ZrIrP (P-62m), (10-10) surface, 22.1 Å film | HSE06 hybrid DFT | work function: 3.24 eV
Sc₂Cu₂Zn₃ (C2/m), (100) surface plane, 12.5 Å film | HSE12s | work function: 3.39 eV
CaLa₄Au₅ (P4/mmm), (101) surface plane, 10.8 Å film | mTASK | work function: 2.53 eV
La₃V₂N₆ (I4/mmm), (101) surface plane, 11.4 Å film | r²SCAN+SOC | work function: 2.98 eV
Ti₂NbMo₃ (Amm2), (010) surface plane, 6.5 Å film | HSE06 hybrid DFT | work function: 4.50 eV
Ba5Ca (Amm2), (010) surface, 8.5 Å film | DFT-LDA (remark: doubtful: the cells may differ in a second way, such as a distortion that only some of them made, so their differences needn't come from the stated change) | work function: 0.80 eV
NdTeCl, slab cut parallel to the (001) plane, about 8 Å thick, with S for the outermost Te | MS0 | work function: 5.42 eV
LaPtRhGe₂, slab cut parallel to the (100) plane, about 8 Å thick (on the ordered crystal's own axes) | r2SCAN meta-GGA | work function: 4.06 eV
BaIrAs₂, slab cut parallel to the (001) plane, about 11 Å thick (on the ordered crystal's own axes) | r2SCAN meta-GGA | work function: 3.28 eV
V₅Al₃ (I4/mmm), (100) surface plane, 3.7 Å film | r2SCAN meta-GGA | work function: 4.40 eV
Ta₅Ru₆Pt (Immm), (001) surface plane, 6.3 Å film | HSE06 hybrid DFT | work function: 4.81 eV
Cu2Ge (P4/nmm), (001) surface, 11.9 Å film | r²SCAN+SOC | work function: 4.67 eV
titanium(II) selenide (TiSe), slab cut parallel to the (112̄0) plane, about 8 Å thick, with S for the outermost Se | r2SCAN meta-GGA | work function: 3.51 eV
fcc elemental ruthenium, (110) surface plane, 4.0 Å film | r2SCAN meta-GGA | work function: 4.36 eV; vs experiment: Ru (hcp, P63/mmc): work function 4.71 eV (298 K)
ScNi, slab cut parallel to the (110) plane, about 9 Å thick, with Pt for the outermost Ni | DFT-LDA | work function: 3.87 eV
CaNiSb₂ (P4/nmm), (100) surface plane, 10.8 Å film | DFT (PBEsol) | work function: 4.12 eV
ytterbium dodecaboride (YbB₁₂) (Fm3̄m), (001) surface plane, 11.2 Å film | DFT-LDA | work function: 5.24 eV; vs experiment: YbB12 (phase not stated): work function 4.2 eV (compact sample, effective value at 1900 K, thermionic emission)
TiPd5Cu2 (I4/mmm), (100) surface, 9.8 Å film | HSE06 hybrid DFT | work function: 4.53 eV
MgHfNiZn (F4̄3m), (110) surface plane, 11.1 Å film | r²SCAN+rVV10 | work function: 4.15 eV
ordered Sr₂.₅Ca₀.₅Zn₂ (P4/mmm), (110) surface plane, 10.9 Å film | DFT (PBEsol) | work function: 2.75 eV
Mg₄Au₂Sn (R3̄m), (0001) surface plane, 7.7 Å film | r²SCAN+SOC | work function: 3.27 eV
CrGeO₄ (I4₁md), (110) surface plane, 6.6 Å film | r2SCAN meta-GGA | work function: 7.06 eV
Ta2VRu5 (Pbam), (100) surface, 10.7 Å film | HSE06 hybrid DFT | work function: 3.99 eV
Ta₂AuAl (I4/mmm), (100) surface plane, 5.8 Å film | DFT (PBEsol) | work function: 4.21 eV